First-principles data

rev-vdW-DF2 run on adsorbed CHOH → adsorbed HCO + adsorbed H on θ-CuAl2(101) with Al/Cu termination (remark: this method missed its lab check) finished: activation energy from the adsorbed reactant = 0.66 eV
r2SCAN meta-GGA run on interstitial hydrogen near the interfaces of a HfO2/SiO2 bilayer dielectric on Si(110), 0.1 Å into the Si from interface 1, the upper (110) face of Si against SiO2, bonded to 1 O at charge +1, bonded to 1 Si at charge -1, Fermi level at the VBM of Si, against H2 molecules (remark: one site in one model; its depth differs with its charge; not checked against measurements) finished: formation energy (q = +1) = 0.38 eV
B3LYP-D4/C-PCM with no outer waters run on aqueous [Ca(C6H6O7)(H2O)5], dodecahedral, singlet, ligand bound by 1 alcohol OH and 2 carboxyl O, protonated at carboxyl O and coordinated alcohol O; ligand, in any protonation state: citrate finished: harmonic wavenumber of the highest-frequency mode = 3859 cm⁻¹
rev-vdW-DF2//r²SCAN+rVV10 run on WCl5 on non-crystalline HfO2 with 6.7 F per nm², molecular adsorption, coverage 0.84 nm⁻² (remark: not checked against measurements; one small patch, and a learned potential made the glass; the surface is metastable, as it has a lower form; a bond of the surface opens) finished: Ead (negative values indicate attraction to the surface) = -1.57 eV